- FeVTe3 (space group P21/m): r2SCAN+rVV10 (remark: metallic, and in good metals electrons carry most of the heat) bulk/shear modulus ratio 1.52, longitudinal sound velocity v_L 2.84 km/s, S-wave velocity V_S 1.68 km/s, average sound velocity 1.86 km/s, Debye temperature θ_D 187 K, theoretical minimum κ_L 0.39 W m⁻¹ K⁻¹
- BaLa4Mg5 (space group P4/mmm): r2SCAN (remark: metallic, and in good metals electrons carry most of the heat) bulk/shear modulus ratio 1.64, longitudinal sound velocity v_L 3.59 km/s, S-wave velocity V_S 2.08 km/s, average sound velocity 2.31 km/s, Debye temperature θ_D 214 K, theoretical minimum κ_L 0.42 W m⁻¹ K⁻¹
- LaMg2InGa (space group I4mm): r2SCAN (remark: metallic, and in good metals electrons carry most of the heat) bulk/shear modulus ratio 1.37, longitudinal sound velocity v_L 4.66 km/s, S-wave velocity V_S 2.84 km/s, average sound velocity 3.13 km/s, Debye temperature θ_D 320 K, theoretical minimum κ_L 0.68 W m⁻¹ K⁻¹
- Sr3CaIrO6 (space group R-3c): r2SCAN bulk/shear modulus ratio 1.94, longitudinal sound velocity v_L 5.53 km/s, S-wave velocity V_S 3.06 km/s, average sound velocity 3.41 km/s, Debye temperature θ_D 418 K, theoretical minimum κ_L 1.1 W m⁻¹ K⁻¹
- Sc5Zr2 (space group C2/c): r2SCAN (remark: metallic, and in good metals electrons carry most of the heat) bulk/shear modulus ratio 1.73, longitudinal sound velocity v_L 5.41 km/s, S-wave velocity V_S 3.09 km/s, average sound velocity 3.43 km/s, Debye temperature θ_D 353 K, theoretical minimum κ_L 0.77 W m⁻¹ K⁻¹
- KGdS2 (space group R-3m): r2SCAN+rVV10 bulk/shear modulus ratio 1.55, longitudinal sound velocity v_L 4.63 km/s, S-wave velocity V_S 2.73 km/s, average sound velocity 3.02 km/s, Debye temperature θ_D 303 K, theoretical minimum κ_L 0.64 W m⁻¹ K⁻¹
- BiSiTe3 (space group R-3): r2SCAN+rVV10 bulk/shear modulus ratio 1.75, longitudinal sound velocity v_L 2.60 km/s, S-wave velocity V_S 1.48 km/s, average sound velocity 1.65 km/s, Debye temperature θ_D 152 K, theoretical minimum κ_L 0.30 W m⁻¹ K⁻¹
- RhPd9Cu2 (space group P4/mmm): r2SCAN (remark: metallic, and in good metals electrons carry most of the heat) bulk/shear modulus ratio 3.02, longitudinal sound velocity v_L 4.79 km/s, S-wave velocity V_S 2.30 km/s, average sound velocity 2.58 km/s, Debye temperature θ_D 316 K, theoretical minimum κ_L 0.88 W m⁻¹ K⁻¹
- Pb3FeF9·H2O (space group P-1): r2SCAN+U bulk/shear modulus ratio 2.47, longitudinal sound velocity v_L 3.45 km/s, S-wave velocity V_S 1.77 km/s, average sound velocity 1.98 km/s, Debye temperature θ_D 248 K, theoretical minimum κ_L 0.69 W m⁻¹ K⁻¹
- C14 TiCr2 (space group P63/mmc): r2SCAN (remark: metallic, and in good metals electrons carry most of the heat) bulk/shear modulus ratio 2.86, longitudinal sound velocity v_L 6.99 km/s, S-wave velocity V_S 3.42 km/s, average sound velocity 3.84 km/s, Debye temperature θ_D 483 K, theoretical minimum κ_L 1.4 W m⁻¹ K⁻¹
- CaAcAl3O7 (space group P21): r2SCAN bulk/shear modulus ratio 2.08, longitudinal sound velocity v_L 6.35 km/s, S-wave velocity V_S 3.44 km/s, average sound velocity 3.83 km/s, Debye temperature θ_D 480 K, theoretical minimum κ_L 1.3 W m⁻¹ K⁻¹
- CuFe2Rh3S8 (space group R3m): r2SCAN bulk/shear modulus ratio 2.28, longitudinal sound velocity v_L 5.70 km/s, S-wave velocity V_S 3.00 km/s, average sound velocity 3.36 km/s, Debye temperature θ_D 388 K, theoretical minimum κ_L 0.98 W m⁻¹ K⁻¹
- CuCr4O12 (space group C2): r2SCAN+U bulk/shear modulus ratio 1.98, longitudinal sound velocity v_L 4.20 km/s, S-wave velocity V_S 2.31 km/s, average sound velocity 2.57 km/s, Debye temperature θ_D 320 K, theoretical minimum κ_L 0.86 W m⁻¹ K⁻¹
- open-framework Si (Si24): r2SCAN bulk/shear modulus ratio 1.53, longitudinal sound velocity v_L 8.71 km/s, S-wave velocity V_S 5.15 km/s, average sound velocity 5.70 km/s, Debye temperature θ_D 618 K, theoretical minimum κ_L 1.4 W m⁻¹ K⁻¹ [observed: Si (Fd-3m): transverse speed of sound 5.34 km/s; Si (cubic, Fd-3m): longitudinal speed of sound 9 km/s; Si (diamond type, Fd-3m): Debye temperature 625 K]
- Sc3RuC4 (space group C2/m): r2SCAN (remark: metallic, and in good metals electrons carry most of the heat) bulk/shear modulus ratio 1.56, longitudinal sound velocity v_L 8.35 km/s, S-wave velocity V_S 4.91 km/s, average sound velocity 5.44 km/s, Debye temperature θ_D 717 K, theoretical minimum κ_L 2.0 W m⁻¹ K⁻¹
- MgNbPd2 (space group P4/mmm): r2SCAN (remark: metallic, and in good metals electrons carry most of the heat) bulk/shear modulus ratio 2.11, longitudinal sound velocity v_L 5.22 km/s, S-wave velocity V_S 2.81 km/s, average sound velocity 3.14 km/s, Debye temperature θ_D 372 K, theoretical minimum κ_L 0.96 W m⁻¹ K⁻¹